{"formula": "Ge(111), with one H on each top Ge atom", "case": "etch step (*Ge)GeH(OH)2 → *GeH + Ge(OH)2(g) (Ge(OH)2 leaving), 1.25 nm² cell", "xc": "r2SCAN+rVV10", "remark": "its k-points omit Γ, so the gap may be too wide", "slab valence band maximum (VBM) including surface states, relative to vacuum, before reaction [eV]": -4.74, "slab LUMO energy vs. vacuum before the reaction step [eV]": -3.25, "E_HOMO − E_vac of the slab (after the step, any gaseous product desorbed) [eV]": -4.69}
{"formula": "α-cristobalite SiO2(101) with 4.9 × 10¹⁴ Si-CH3 cm⁻²", "case": "etch step (*O)3Si(CH3) + HCl(g) → (*O)2SiCl(CH3) + *OH (HCl breaking the Si-O back bond), lateral cell size: 1.63 nm²", "xc": "r2SCAN+rVV10", "slab valence band maximum (VBM) including surface states, relative to vacuum, before reaction [eV]": -7.32, "slab LUMO energy vs. vacuum before the reaction step [eV]": -0.64, "out-of-plane dipole change per cell at the transition state (relative to the surface before reaction, positive outwards) [e Å]": -0.31}
{"formula": "chlorine-passivated Si0.5Ge0.5(100)-2×1 surface with a single Cl bonded to every dimer atom", "case": "etch step H(g) → H (on the site's neighbour Ge), with the surface's Si-Ge parted (the first reaction of H• near the Si-Ge back bond of (*Ge)2SiCl2; once the site has reacted with 1 Cl2), near the site: one Ge that starts bonded to Si at 2.37, Si at 2.39, Si at 2.42 and Ge at 2.47 Å, 1.22 nm² cell", "xc": "r2SCAN+rVV10", "remark": "includes the strain of a crowded layer; its k-points omit Γ, so the gap may be too wide; one random arrangement of the alloy", "slab valence band maximum (VBM) including surface states, relative to vacuum, before reaction [eV]": -6.28, "slab LUMO energy vs. vacuum before the reaction step [eV]": -4.81}
{"formula": "NH2/NH-terminated β-Si3N4(0001) (6.0 and 6.0 nm⁻², respectively)", "case": "reaction N-AlEt2* + N2H4 → N-AlEt(NHNH2)* + C2H6 (co-reactant's ligand exchange; following N-H* + AlEt3 → N-AlEt2* + C2H6; the grafted Al is bonded to one N and two NH2 of the surface), computational cell spanning 1.50 nm^2", "xc": "r2SCAN+rVV10", "highest occupied orbital energy E_HOMO of the unreacted slab (vacuum level at zero) [eV]": -4.68, "energy of the slab's lowest unoccupied state relative to the vacuum level before reaction [eV]": -0.77, "surface-normal dipole of the simulation cell at the TS minus that of the surface before reaction (positive outwards) [e Å]": 0.00}
{"formula": "bare (110) surface of InAs", "case": "etch step *In + *AsH2 + HF(g) → *In-F + AsH3(g) (HF turning AsH2 into AsH3; once the site has reacted with 2 HF), lateral cell size: 1.57 nm²", "xc": "r2SCAN+rVV10", "remark": "its k-points omit Γ, so the gap may be too wide", "slab valence band maximum (VBM) including surface states, relative to vacuum, before reaction [eV]": -5.46, "slab LUMO energy vs. vacuum before the reaction step [eV]": -3.73, "E_HOMO − E_vac of the slab (after the step, any gaseous product desorbed) [eV]": -5.76, "vacuum-aligned lowest unoccupied level of the product slab, free of gaseous products [eV]": -4.13}
{"formula": "bare (110) surface of GaP", "case": "etch step *PH2 + *PH → *P + PH3(g) (PH3 forming from PH2 and a neighbouring PH; once the site has reacted with 3 HBr), lateral cell size: 1.25 nm²", "xc": "r2SCAN+rVV10", "remark": "its k-points omit Γ, so the gap may be too wide; the product's form varies between like surfaces", "E_HOMO − E_vac of the slab (after the step, any gaseous product desorbed) [eV]": -6.44, "vacuum-aligned lowest unoccupied level of the product slab, free of gaseous products [eV]": -4.86}
{"formula": "clean (110) surface of AlAs", "case": "reaction As(CH3)3(g) → As(CH3)2* + CH3* (dissociative adsorption; As(CH3)2 goes to the As atom and CH3 to the Al atom) at two bonded surface atoms (bare Al and bare As), computational cell spanning 1.36 nm^2", "xc": "r2SCAN+rVV10", "remark": "its k-points omit Γ, so the gap may be too wide", "highest occupied orbital energy E_HOMO of the unreacted slab (vacuum level at zero) [eV]": -5.82, "energy of the slab's lowest unoccupied state relative to the vacuum level before reaction [eV]": -3.97}
{"formula": "bare (110) surface of In0.5Ga0.5As", "case": "etch step *AsH2 + *AsH → *As + AsH3(g) (AsH3 forming from AsH2 and a neighbouring AsH; once the site has reacted with 3 HBr), lateral cell size: 1.46 nm²", "xc": "r2SCAN+rVV10", "remark": "its k-points omit Γ, so the gap may be too wide; the alloy is an ordered stand-in; the product's form varies between like surfaces", "E_HOMO − E_vac of the slab (after the step, any gaseous product desorbed) [eV]": -6.22, "vacuum-aligned lowest unoccupied level of the product slab, free of gaseous products [eV]": -4.60}
{"formula": "GaN(10-10) with NH2 and H coadsorbed on all surface Ga and N sites, respectively (one per site)", "case": "reaction NH2* + MeOH → OMe* + NH3 (surface group's replacement), computational cell spanning 0.99 nm^2", "xc": "r2SCAN+rVV10", "highest occupied orbital energy E_HOMO of the unreacted slab (vacuum level at zero) [eV]": -5.08, "energy of the slab's lowest unoccupied state relative to the vacuum level before reaction [eV]": -2.52, "surface-normal dipole of the simulation cell at the TS minus that of the surface before reaction (positive outwards) [e Å]": 0.07}
{"formula": "clean (11-20) surface of AlN", "case": "reaction PH3(g) → PH2* + H* (dissociative adsorption; PH2 goes to the Al atom and H to the N atom) at two bonded surface atoms (bare Al and bare N), computational cell spanning 1.07 nm^2", "xc": "r2SCAN+rVV10", "remark": "its k-points omit Γ, so the gap may be too wide", "highest occupied orbital energy E_HOMO of the unreacted slab (vacuum level at zero) [eV]": -6.06, "energy of the slab's lowest unoccupied state relative to the vacuum level before reaction [eV]": -2.03}
{"formula": "hydroxylated α-Al2O3(0001) surface with 5.1 nm⁻² terminal and 5.1 nm⁻² bridging OH", "case": "reaction O-H* + InMe3 → O-InMe2* + CH4 (first ligand exchange), computational cell spanning 1.37 nm^2", "xc": "r2SCAN+rVV10", "energy of the slab's highest occupied state with respect to vacuum after reaction and desorption of any gaseous byproduct [eV]": -6.54, "lowest unoccupied energy level of the product slab with respect to vacuum, without any gaseous by-product [eV]": -1.56, "reaction-induced change in the cell's outward surface dipole, with any gaseous byproduct removed, relative to the surface before the step [e Å]": 0.65}
{"formula": "hydroxylated m-ZrO2(001) (7.5 bridging OH nm⁻²)", "case": "reaction O-H* + ZnEt2 → O-ZnEt* + C2H6 (first ligand exchange), computational cell spanning 1.07 nm^2", "xc": "r2SCAN+rVV10", "energy of the slab's highest occupied state with respect to vacuum after reaction and desorption of any gaseous byproduct [eV]": -5.93, "lowest unoccupied energy level of the product slab with respect to vacuum, without any gaseous by-product [eV]": -2.79, "reaction-induced change in the cell's outward surface dipole, with any gaseous byproduct removed, relative to the surface before the step [e Å]": -0.05}
{"formula": "H-terminated Si(100)-(2×1) (one H per dimer atom)", "case": "etch step (*Si)2(*SiH)SiI + HI(g) → (*Si)(*SiH)SiI2 + *SiH (HI breaking the Si-Si back bond), lateral cell size: 1.18 nm²", "xc": "r2SCAN+rVV10", "remark": "its k-points omit Γ, so the gap may be too wide", "slab valence band maximum (VBM) including surface states, relative to vacuum, before reaction [eV]": -5.44, "slab LUMO energy vs. vacuum before the reaction step [eV]": -3.76}
{"formula": "adsorbate-free rutile SnO2(110)", "case": "etch step *SnBr2 + HBr(g) → *SnBr2-Br + H (on 1 O) (HBr splitting its H-Br bond; once the site has reacted with 2 HBr), lateral cell size: 1.29 nm²", "xc": "r2SCAN+rVV10", "remark": "sensitive to the slab's thickness", "slab valence band maximum (VBM) including surface states, relative to vacuum, before reaction [eV]": -7.25, "slab LUMO energy vs. vacuum before the reaction step [eV]": -6.29}
{"formula": "beta-Ga2O3(010) bearing 5.8 terminal OH/nm² and 5.8 bridging OH/nm²", "case": "etch step *Ga + *OH + HCl(g) + H2O(g) → *Ga-Cl + H2O(g) + H2O(g) (HCl turning OH into H2O, with H2O as the proton's relay), lateral cell size: 1.37 nm²", "xc": "r2SCAN+rVV10", "slab valence band maximum (VBM) including surface states, relative to vacuum, before reaction [eV]": -6.92, "slab LUMO energy vs. vacuum before the reaction step [eV]": -3.52, "E_HOMO − E_vac of the slab (after the step, any gaseous product desorbed) [eV]": -7.06, "vacuum-aligned lowest unoccupied level of the product slab, free of gaseous products [eV]": -3.91}
{"formula": "adsorbate-free hexagonal La2O3(0001)", "case": "etch step COF2(g) → COF (on 1 La and 1 O) + F (on 3 La), with the surface's La-O formed (COF2 breaking its C-F bond), lateral cell size: 1.20 nm²", "xc": "r2SCAN+rVV10", "slab valence band maximum (VBM) including surface states, relative to vacuum, before reaction [eV]": -5.80, "slab LUMO energy vs. vacuum before the reaction step [eV]": -1.34, "change in surface-normal dipole per cell with products adsorbed vs. the pre-reaction surface (outward positive) [e Å]": -0.33}